According to r2SCAN, Pd migration by the interstitial mechanism in Ti2AlC [P63/mmc] has a Bader charge of Pd (in the lowest state) of -2.95 e, a magnetic moment of Pd (in the lowest state) of 0 μB, a relaxation volume (in the lowest state) of 13.1 Å³, a shortest Pd-Al distance (in the lowest state) of 2.29 Å and a shortest Pd-Ti distance (in the lowest state) of 2.87 Å.